Computed values

## gas-phase protolysis Pt(MeCp)(CH3)3 + HBr → Pt(MeCp)(CH3)2Br + CH4
r²SCAN-D4//ωB97X-D3(BJ) results
remark: the same calculation in ωB97M-V missed its lab check on transition metals' reaction enthalpies
298 K reaction enthalpy: -102.6 kJ/mol

## CO adsorbed on Al/Cu-terminated θ-CuAl₂(101)
rev-vdW-DF2 results
ΔE_ZPE,ads: 0.03 eV
q_Bader(ads): -2.18 e
adsorption-induced work function change at a coverage of one adsorbate per 1.41 nm²: 0.02 eV
top harmonic vibrational frequency of the adsorbed species: 1118 cm^-1

## reaction Rh(EtCp)(cod)* → Rh(cyclo[CH2CH2CHCHCH2CHCHCH])(EtCp)* + H* on Rh(111) precovered with 5.7 NH per nm², 1.57 nm² cell, cod: 1,5-cyclooctadiene
harmonic transition-state theory on rev-vdW-DF2 results
remark: this method missed its lab check on clean surfaces' barriers; any barrier to entering the layer is left out; may be too fast, as any rise to the separated fragments isn't counted
log10(reaction probability per collision from the gas) at 300 °C, site blocking by the layer ignored: -5.2

## otherwise H-terminated Si(110), band of the antisymmetric Ge-Cl stretch of Cl bonded to Ge (2 modes per cell) at the reacting site after the step GeCl4(g) → GeCl3* + Cl* (at two bonded surface atoms (bare Si and bare Si)), A_cell = 1.3 nm²
PBEsol results
remark: not checked against measurements; the product may have lower forms; rough, from few k-points
in-plane infrared intensity Ix + Iy per cell: 190 km/mol

## (011̄2) InF₃ surface, ligand transfer F* + HBr → Br* + HF, which hands Br to a top In atom (originally bonded to 6 F), A = 1.17 nm² per surface cell
r²SCAN+rVV10 results
Br-In separation at the saddle point (bond formed in the reaction): 2.96 Å
H-F separation at the saddle point (bond formed in the reaction): 1.67 Å
r(H-Br) at the TS, bond broken: 1.46 Å
r‡(F-In), shorter of two cleaved bonds: 2.08 Å
F-In distance at the transition state, a bond that the reaction breaks, longer of two: 2.40 Å
ω_imag at the TS, lower bound on its absolute value: 82 cm^-1

## (111) surface of TiN with every site of the next N layer taken by NH, band of the N-H stretch of weakly hydrogen-bonded NH bonded to three Ti (4 modes per cell) at the reacting site after the step N-H* + MoO2Cl2 → N-MoO2Cl* + HCl, A_cell = 0.9 nm²
r²SCAN+rVV10 results
remark: such values missed their lab check in r2SCAN+rVV10; an idealized termination; the product may have lower forms; rough for a hydrogen-bonded group
anharmonic frequency (Morse estimate): 3300 cm^-1

## ferroelectric orthorhombic (Pca2_1) Hf₀.₅Zr₀.₅O₂(001) sandwiched between RuAl(110) electrodes under short-circuit conditions, 10-cation-layer film, cation-ordered, RuAl electrodes (CsCl structure) strained to the film's lattice, monodomain, sharp interfaces, polarization referenced to the cubic fluorite phase
LDA on r²SCAN+rVV10 geometries results
remark: the same calculation in HSE06 missed its lab check
n-type Schottky barrier with polarisation pointing away from the interface: 1.34 eV
electron barrier Φe at the interface with positive bound polarization charge: 1.39 eV
depth of the valence-band maximum below the electrode Fermi level (P away from the interface): 2.65 eV
hole Schottky barrier height with polarization pointing toward the interface: 2.60 eV

## thermal ALD cycle MoF₅ → purge → SiCl₄ → purge → H₂ → purge for Mo₅Si₃ on the Si-terminated (110) surface of Mo₅Si₃, doses: 10 Pa for 2 s then 100 Pa for 10 s then 100 Pa for 10 s, with 5 s purges
a mean-field microkinetic model on optB88-vdW//rev-vdW-DF2 (worse than guessing on published processes) results
remark: this model missed its lab check; growth from the precursor alone may be false; saturation is unsure, as dense layers rebuild the surface; no growth of Mo5Si3; that may be false, as this functional puts deposition too far uphill
net Mo deposition per ALD cycle at 100 °C: 0.00 atoms/nm²
net Si deposition per ALD cycle at 100 °C: 0.00 atoms/nm²
net Mo deposition per ALD cycle at 400 °C: 0.073 atoms/nm²
net Si deposition per ALD cycle at 400 °C: 0.00 atoms/nm²

## H-terminated Ge(100)-(2×1) (one H per dimer atom), band of the Hf-N stretch of N bonded to two C and Hf (mixed with the N-C stretch of CH2 bonded to C and N; the lower in wavenumber of 2 such; one mode per cell) at the reacting site after the step Ge-H* + Hf(NEtMe)4 → Ge-Hf(NEtMe)3* + HNEtMe, A_cell = 1.3 nm²
r²SCAN+rVV10 results
remark: not checked against measurements; the product may have lower forms
out-of-plane IR intensity per cell: 0.1 km/mol

## the aqueous cleavage of the Si-O bond of SiF3-OTi(OH)3 (a cluster model of a silicate of Ti) by acid hydrolysis with H3O⁺, 3 further explicit waters, etchant at 1 mol/L, associative path
r²SCAN-D4/SMD//B3LYP-D4 results
remark: this method missed its lab check; the metal has fewer neighbors than in many solids, so may react far more easily than its film; the metal may hold too few waters; forms with a further bridge, which can be much lower, were left out
ΔG‡ at 25 °C (maximum rise in G from the reactants or any prior minimum): 41.0 kJ/mol
log10 k (Eyring, per bond, k in s⁻¹, 25 °C, 1 M etchant): 5.6

## alpha-Al₂O₃, nearest-neighbor C(O)–Zn(Al) pair, lowest-energy structure taken separately for each charge
HSE06 results
remark: not checked against measurements
relaxation volume ΔV_rel of the -1 charge state, Fermi energy at the valence band edge: 10.8 Å3
relaxation volume in charge state -1 with the Fermi level at the conduction band minimum: 2.5 Å3

## heavily phosphorus-doped Si₃Ge (P-4m2, doping concentration 3.8 × 10²⁰ cm⁻³, 1.04% of the Si sublattice), ordered alloy, periodic array of neutral dopants, site next to 4 Si, undoped r2SCAN lattice, site symmetry -42m, no SOC
r2SCAN results
remark: the same calculation in HSE06 missed its lab check; another form is close in energy, and other methods may prefer it
optical mass m_opt of the unperturbed host bands filled to the same electron concentration: 0.432 m₀
bare plasma energy for the same number of electrons in the rigid bands of the undoped host: 1.10 eV

## a single Zr adatom at an A step (with a square microfacet) of Ru(0001)
PBEsol results
remark: the same calculation in r2SCAN+rVV10 missed its lab check on metal adatoms
step-foot adsorption energy, E_ads = E(slab+atom) − E(slab) − E(atom): -8.738 eV

## bilayer of GaSe-type GaInSe2 (Se-In-Ga-Se from the bottom) on GaSe-type GaInSe2 (Se-Ga-In-Se from the bottom) sliding from AbbA BaaB to AbbA CbbC stacking, stacking notation starts at the bottom, capitals mark anions
r²SCAN+rVV10 results
remark: not checked against measurements; rough, as the fitted sliding curve is poor
per-cell sliding energy barrier out of AbbA BaaB stacking: 16.35 meV per unit cell
sliding barrier per area (out of AbbA BaaB stacking): 1.259 meV/Å²
interlayer sliding barrier from the AbbA CbbC stacking: 12.32 meV per unit cell

## zinc-blende GaSb, V(Ga), charge -3, atom: Ga with 4 Sb at 2.63 to 2.68 Å, 4.2 Å from the defect
r²SCAN ΔSCF results
remark: such values missed their lab check, which had only other elements; one k-point can split like atoms by about 0.3 eV
Ga 2p BE shift vs. pristine crystal: -0.68 eV
Ga 2p BE shift due to initial-state effects, relative to the perfect lattice: -0.67 eV
ΔEB(Ga 2p) due to final-state effects (vs. the pristine host): -0.01 eV

## OH-covered amorphous SiO₂ (4.1 nm⁻²), etch step (*O)2Si(OH)2 + HF(g) + NH3(g) → (*O)SiF(OH)2 + *OH + NH3(g) (HF breaking the Si-O back bond, with NH3 as the proton's relay), Si site with initial Si–O bond lengths of 1.60, 1.63, 1.64 and 1.64 Å, cell area 1.45 nm²
HSE06-D3(BJ)//r²SCAN+rVV10 results
remark: r2SCAN+rVV10 missed its lab check on barriers; a higher saddle may lie on the way; one patch of a glass that a learned potential made; one site of one small amorphous model; the saddle covers only a later part of the step; the saddle covers only part of the step; the surface is metastable, as it has a lower form
ETS − E_products(ads): 0.12 eV

## second intermediate in Ge–O bond cleavage of Ge(OGeH₃)₂(OH)-OGeH₃ (GeO₂ cluster model) by H₃PO₄ in water, 3 further explicit waters, etchant at 1 mol/L, associative path; at this point: adduct
ωB97M-V/SMD//B3LYP-D4 results
bond order (Wiberg) of the Ge–O linkage to the departing fragment: 0.42
IAO partial charge of the central Ge: 1.71 e
net atomic charge of the leaving O from IAO population analysis: -0.78 e

## [VO(NO₃)(H₂O)₄]⁺(aq), distorted octahedral, doublet, ligand bound by 1 O; ligand, in any protonation state: nitrate
ωB97M-V/SMD//B3LYP-D4 with no outer waters results
IAO net charge q(V): 1.44 e
sum of IAO partial charges over the atoms of the NO₃ ligand: -0.68 e
intrinsic atomic orbital (IAO) partial charge of the oxo ligand: -0.45 e
average intrinsic atomic orbital (IAO) charge per coordinated water molecule: 0.17 e
IAO partial charge of the most positively charged hydrogen atom: 0.451 e
spin population at the V center: 1.16

## Ba/Ta co-substituted Pca2₁ HfO₂ (Ba on 6.25% of cation sites, Ta on 12.5% of cation sites), no applied stress, one SQS realization with cell contents Hf₂₆Ta₄Ba₂O₆₄
PBEsol results
remark: not checked against measurements
arithmetic mean of the Voigt and Reuss bulk moduli: 186 GPa
polycrystalline shear modulus in the Hill approximation: 96 GPa

## monoclinic HfO2 (P21/c), Sn on Hf's site next to Sr on Hf's site, charge -1, spin 1/2, about C1 symmetry, nucleus: O with 1 O at 2.12 Å and 3 Hf at 2.14 to 2.19 Å, with the most spin
HSE06 results
remark: this charge is never the stable one
smallest-magnitude principal value of the ¹⁷O hyperfine tensor: 12.9 MHz
intermediate-magnitude principal value of the ¹⁷O hyperfine tensor: 13.7 MHz
¹⁷O A-tensor eigenvalue of largest magnitude: -245 MHz
core-polarization contribution to the ¹⁷O isotropic hyperfine coupling constant: 73.7 MHz

## 2×1-reconstructed Si(001) surface with its top layer of Ge, otherwise clean, reaction AsH* → As* + H* (decomposition of an adsorbed fragment; the group's H moves to a surface Ge atom that is bonded to its site) bridging neighbouring atoms of two dimers in one row (Ge and Ge), lateral cell size 2.36 nm²
r²SCAN+rVV10 results
product bond length r(H–Ge) for the newly formed bond: 1.54 Å

## Sr and Hf co-doped wurtzite AlN (25% and 25% of cation sites, respectively), σ = 0, Al₂₄Sr₁₂Hf₁₂N₄₈ SQS (one configuration), lowest path found for P reversal of 48 f.u., no constraint on the path
HSE06 on r²SCAN+rVV10 geometries results
computed electronic band gap (at the transition state): 2.39 eV

## As dangling bond (backed by one Al, one Ga and one In) with added NH2 near the interface of Al2O3 on As-terminated In0.5Ga0.5As(001), 0.8 Å inside In₀.₅Ga₀.₅As from interface 2, where its bottom As-terminated (001) surface meets Al₂O₃
HSE06 results
remark: one site in one model; the carrier is trapped on other atoms nearby; the site was built around H, so may be tight; a lower structure may be missing; the passivant also bonds to other atoms; not checked against measurements
free-radical NH₂ binding energy (positive for binding), total charge 0 unchanged: 2.89 eV

## diffusion of the Si self-interstitial along the (112)[1-10] symmetric tilt grain boundary in C11b WSi2
RPBE results
remark: not checked against measurements
segregation energy relative to the same defect in bulk WSi₂ (negative = favourable): -4.18 eV